Computed values

crystal & space group & case & functional & work function [eV] \\
\hline
MnFe & Pmma & (102) facet & r²SCAN & 4.28 \\
MgNi6As4 & P-6m2 & (11-21) surface, no spin & r²SCAN & 4.64 \\
Ca$_3$Pd$_6$Bi$_5$ & Immm & (012) facet & r²SCAN & 3.85 \\
V$_5$Co & Cmmm & (151) facet & r²SCAN & 4.26 \\
SrPdIn$_3$ & Pnma & (101) facet & r²SCAN & 3.29 \\
Sm$_4$InS$_2$ & Cmcm & (023) facet & r2SCAN+rVV10 & 2.96 \\
CrB-type ThRu & - & (010) facet & r²SCAN & 3.11 \\
MoCoAs & Pnma & (100) surface & r²SCAN & 4.47 \\
YMnAl & Imma & (110) facet & r²SCAN & 3.52 \\
FePd5As & P4/mmm & (001) surface & r²SCAN & 5.12 \\
Ta$_6$Mo$_5$Mn & Immm & (123) facet & r²SCAN & 4.63 \\
Mn$_3$Nb$_6$O$_{11}$ & P-3m1 & (0001) facet & r²SCAN & 3.93 \\
Au$_8$Cd & I4/mmm & (100) facet & r²SCAN & 4.68 \\
Ta$_2$Be & I4/mcm & (310) facet & r²SCAN & 4.18 \\
LaCuNb$_2$O$_7$ & I-4m2 & (001) facet & r²SCAN & 5.36 \\
Co$_2$FeGa & Fm-3m & (210) facet & r²SCAN & 4.33 \\
RbIn$_4$ & I4/mmm & (101) facet & r²SCAN & 2.72 \\
Ti$_2$CoNi & P4/mmm & (212) facet & r²SCAN & 3.77 \\
La$_2$Ru$_5$B$_4$ & Fmmm & (010) facet & r²SCAN & 2.46 \\
Ti$_3$GeN & Cmcm & (130) facet & r²SCAN & 4.03 \\
NdRuCl & P-3m1 & (0001) facet & r2SCAN+rVV10 & 4.59 \\
orthorhombic NdCo2Ga5 (010) surface & Immm & no spin & r²SCAN & 4.12 \\
V$_8$Co & I4/mmm & (101) facet & r²SCAN & 3.70 \\
Ti$_5$Ga$_4$ & P6$_3$/mcm & (0001) facet & r²SCAN & 3.86 \\